Simulation summary

Task: estimate the RPBE//rev-vdW-DF2 result for RuF3(ads) on RuAl(100) with Al termination and a precoverage of 9.3 Al/nm² (A = 1.07 nm²) (remark: the same calculation in rev-vdW-DF2 missed its lab check on clean surfaces; a bond is so stretched that an adsorbate may be little more than its pieces; an adsorbed state may be short-lived).
Answer: adsorption energy (negative if bound) -6.23 eV

Q: What does ωB97M-V/C-PCM//B3LYP-D4 give for the oxidation of the Si–H bond in the silicon cluster model Si(SiH3)F2–H by HO2⁻ in aqueous solution (3 additional explicit water molecules, 1 M etchant, stepwise oxidation) (remark: this method missed its lab check; the change with temperature is unreliable; probably too high, as this functional overestimates saddles with a long O-O bond)?
A: The log10 of the Eyring rate per bond in s⁻¹ (80 °C, 1 mol/L of etchant) is 1.4.

Task: estimate the r²SCAN result for an O atom (bonded to 3 In and 1 Zn; 3.07 Å from the defect) (the highest in coupling of 3 such) at interstitial H (charge -1; as a hydroxyl; nearest metals Zn at 2.3 Å, Zn at 2.5 Å, In at 2.6 Å, In at 2.6 Å and In at 2.9 Å) in amorphous 3:1:2 indium-gallium-zinc oxide (remark: such values missed their lab check; a learned potential made the glass; it may ionize in a larger cell; metals trap two of the electrons, and in HSE06 such forms are almost never as stable as charge +1).
Answer: quadrupole coupling C_Q of ¹⁷O 4.21 MHz and field-gradient asymmetry η 0.61

Task: estimate the r²SCAN result for one extra H2O molecule (intact or dissociated into two OH groups) in amorphous In-Ga-Zn-O (In:Ga:Zn = 2:1:3) (at a site beside a void where it rests at charge 0 as two hydroxyls, with O bonded to Ga at 2.02 Å, In at 2.12 Å, and O bonded to Ga at 1.89 Å, Zn at 2.06 Å, In at 2.43 Å, Fermi level at the conduction band minimum, against water vapour) (remark: a learned potential made the glass; not checked against measurements, and a related check on crystals missed; without dispersion; one site in one model).
Answer: formation energy (charge 0) -1.07 eV

Q: What does LAK + Boltzmann transport with a constant mean free path give for SrPtIn4 (Cmcm) (r2SCAN structure, axes a < c < b) (remark: the same calculation in r2SCAN missed its lab check)?
A: The apparent carrier density from the size of the mean Hall coefficient at 295 K is 5.81 ×10²² cm⁻³ and the Hall mobility at 295 K per nm of mean free path is 0.585 cm²/(V s).

Task: estimate the r2SCAN+rVV10 result for monoclinic (P21/c) HfO2 with Ca on 3.12% of the cation sites and Nb on 6.25% of the cation sites (stress-free, one quasi-random Hf29Nb2CaO64 cell).
Answer: effective coordination number of O 3.4 and mean bond length of O 2.122 Å

Q: What does r2SCAN+rVV10 give for acetic acid adsorbed on hydroxylated monoclinic HfO2(-111), with 2.3 terminal OH, 2.3 bridging OH and 2.3 H2O per nm² (adsorbed without dissociation, 0.76/nm²) (remark: at best metastable, as a reacted form is lower in r2SCAN+rVV10)?
A: The deformation energy of the surface is 0.40 eV, the deformation energy of the adsorbate is 0.41 eV, the interaction energy of the deformed adsorbate and surface is -2.33 eV and the nonlocal dispersion term of the adsorption energy is -0.30 eV.

Q: What does r²SCAN give for an O vacancy near the interface of SiO2 on the polar faces of 4H-SiC (model 3) (amorphous SiO2 on 4H-SiC(000-1) (C face), interface no. 2, 1.7 Å from the interface into the SiO2, site with 2 Si nearest neighbours) (remark: one site in one model; shallow levels aren't counted)?
A: The stable charge across the gap of 4H-SiC is 0.00 e.

Q: What does r2SCAN + transition-state theory give for oxygen vacancy in amorphous indium–gallium–zinc oxide (In:Ga:Zn atomic ratio 4:2:3) (mean over samples) (remark: a learned potential made the glass; not checked against measurements)?
A: The activation energy of the defect's diffusivity (charge +2, 100 to 400 °C) is 1.30 eV.

Task: estimate the HSE result for Zn on Ga's site next to Zn on Ga's site in InGaZnO4 (P2/m) (Ga and Zn ordered in rows, charge -1, spin 1/2, about Cs symmetry, nucleus: O with 1 Ga at 1.88 Å and 2 Zn at 1.94 to 1.97 Å, 2.81 Å from the atom with the most spin, mean of 2 alike).
Answer: net p spin on the atom (in its PAW sphere) 0.032 electrons

Q: What does r2SCAN+rVV10 give for NH3 on unpassivated, bare Au(111) (adsorbed without dissociation, 0.86/nm²) (remark: this method missed its lab check; the real surface's reconstruction is left out)?
A: The adsorption energy (negative if bound) is -0.67 eV.

Q: What does r2SCAN ΔSCF on r2SCAN+rVV10 geometries give for a surface Al atom (bonded to 3 O, and to C of the adsorbate; 0.3 Å above the adsorbate-free surface's top heavy atom) beside reacted CF2 (split into CF (on Al and O) and F (on Al)) on bare, unpassivated (0001) surface of the α polymorph of Al2O3 (adsorbate coverage of 0.73 per nm²) (remark: its lab check passed, but had no case like this; its calibration, in a metal, may not carry over; other products may be lower)?
A: The core-level Al 2p3/2 binding energy (from the vacuum level of the adsorbate-free surface, calibrated to one measured line) is 78.93 eV.

Task: estimate the ωB97M-V//r2SCAN+rVV10 result for dimethylaluminium chloride adsorbed on adsorbate-free MgO(100) (adsorbed without dissociation, 0.71/nm²) (remark: not checked against measurements).
Answer: adsorption energy (against half a free [AlMe2Cl]2 molecule) -1.61 eV

Task: estimate the ωB97X-D3(BJ) result for gaseous Ta(SiCl3)Cl4⁺ (doublet, rearranged, cation of: tetrachloro(trichlorosilyl)tantalum).
Answer: Hirshfeld charge on the Ta atom 0.53 e and Hirshfeld spin population on the Ta atom 0.75

Q: What does r2SCAN+rVV10 give for the reaction Ru(EtCp)2 → Ru(EtCp)* + EtCp* (Ru(EtCp)2 = bis(ethylcyclopentadienyl)ruthenium) on amorphous WO3 slab with a surface OH density of 4.1 per nm², modeling the native oxide on tungsten (supercell area of 1.46 nm²) (remark: this method missed its lab check on barriers; a higher saddle may lie on the way; one patch of a glass that a learned potential made; the saddle covers only part of the step)?
A: The activation barrier (from the adsorbed state) is 2.71 eV and the transition-state energy (relative to the separated reactants) is 1.55 eV.

Task: estimate the RPBE on r2SCAN geometries result for interstitial Mn (Mn_{i}) diffusion in ZrN (Fm-3m, cubic) (remark: not checked against measurements).
Answer: migration barrier (in all three dimensions) 0.41 eV and solution energy at the highest saddle (against bulk Mn) 6.95 eV

Task: estimate the harmonic transition-state theory on RPBE//rev-vdW-DF2 result for the reaction Hf(N(CH3)2)(NH2)* → Hf(HN(CH3)2)(NH)* on Hf/N-terminated HfN(100) (remark: the program warned about an electronic state).
Answer: log10 of the forward rate constant in s⁻¹ (200 °C) -1.5, log10 of the forward rate constant in s⁻¹ (300 °C) 1.2, log10 of the forward rate constant in s⁻¹ (400 °C) 3.1 and log10 of the backward rate constant in s⁻¹ (300 °C) 5.9

Q: What does r2SCAN + T-matrix and Boltzmann transport give for Sb on Zn's site in wurtzite ZnO (P63mc) (charge +3, no free-carrier scattering, 1e20 defects/cm³) (remark: this method missed its lab check on dopants that give free carriers; the defect's scattering is probably a little low; the change in the bonds probably reaches beyond the atoms calculated)?
A: The mean phonon-defect scattering rate (1.5 THz) is 86 ns⁻¹, the mean phonon-defect scattering rate (2 THz) is 40 ns⁻¹, the mean phonon-defect scattering rate (3 THz) is 110 ns⁻¹ and the mean phonon-defect scattering rate (4 THz) is 93 ns⁻¹.

Q: What does r2SCAN + Boltzmann transport give for CsCl-type ScAl(110) under a thin melt-quenched Al2O3 layer (layer of 51 atoms per nm², mean of 2 samples, 128 Å² surface cell) (remark: this method missed its lab check on pure metals; a learned potential made the layer; the bare face reconstructs in this cell)?
A: The diffuseness 1 - p of electron scattering (share of drift momentum lost, 0 if specular) is 0.424, the added resistivity times thickness per surface of a thick film (averaged over current directions) is 15.97 μΩ cm nm, the added resistivity times thickness per surface of a thick film (current along [001]) is 15.86 μΩ cm nm and the added resistivity times thickness per surface of a thick film (current along [1-10]) is 16.09 μΩ cm nm.

Task: estimate the r2SCAN+rVV10 result for the reaction Si-F + HCl → Si-Cl + HF of one molecule with one Si-F bond in 7 at.% F-doped silica glass (SiOF) modeled as Si36F8O68 (at one 1.58 Å bond picked for a low product, with the attacked Si bonded to 1 F and 3 O, and the leaving F to 1 Si, at the transition state) (remark: the glass is a bond-switching model).
Answer: imaginary wavenumber with the rest of the glass held still 378 cm-1, distance from the attacked Si to the leaving F 1.85 Å, distance from the attacked Si to the molecule's Cl 2.39 Å, distance from the molecule's Cl to the transferred H 1.52 Å and distance from the leaving F to the transferred H 1.16 Å

Q: What does r2SCAN+rVV10 give for a 180° ferroelectric domain wall lying in the (10-10) plane of wurtzite Al0.954Sc0.046N (zigzag inversion domain boundary (IDB*), single random configuration of 216 sites)?
A: The mean bond length of Al (inside a domain) is 1.892 Å, the mean bond length of Sc (inside a domain) is 2.051 Å, the mean bond length of Al (at the wall) is 1.887 Å and the mean bond length of Sc (at the wall) is 2.053 Å.

Q: What does DD-r2SCAN give for the point defect C_{i} in wurtzite AlN (P63mc, hexagonal) (net magnetization 1 μB (q = -1), 0 μB (q = -2), metastable geometry for q = -1) (remark: such values missed their lab check)?
A: The vertical emission energy if radiative (electron capture at charge -1) is 0.76 eV, the vertical photoionization energy (electron release from charge -2) is 2.78 eV, the vertical emission energy if radiative (hole capture at charge -2) is 3.87 eV and the vertical photoionization energy (hole release from charge -1) is 5.89 eV.

Q: What does optB88-vdW//rev-vdW-DF2 give for COOH adsorbed on the (111) face of iridium after preadsorption of 1.9 C5H4CH3 groups per nm² (A = 1.61 nm²) (remark: the same calculation in rev-vdW-DF2 missed its lab check on clean surfaces)?
A: The formation energy (against H2O(g), CH4(g) and H2(g)) is 0.89 eV.

Q: What does optB88-vdW//rev-vdW-DF2 give for Ni(CH3C(CH2)CH3)Cl adsorbed on Al/Ni-terminated NiAl(110) (remark: the same calculation in rev-vdW-DF2 missed its lab check)?
A: The formation energy (against Ni(s), CH4(g), HCl(g) and H2(g)) is 1.43 eV.